Calculated properties

With B3LYP-D4/C-PCM, we obtain for the aqueous cleavage of the Si-O bond of Si(SiH3)3-OH (a cluster model of silicon) by acid hydrolysis with H3O⁺ (3 further explicit waters, etchant at 1 mol/L, associative path) (remark: this method missed its lab check; rough, as its top isn't a saddle; probably too high, as the hydronium must stay beside the bond) a Gibbs free energy rise ΔG (25 °C, between the two barrier-defining points of ωB97M-V) of 82.1 kJ mol⁻¹.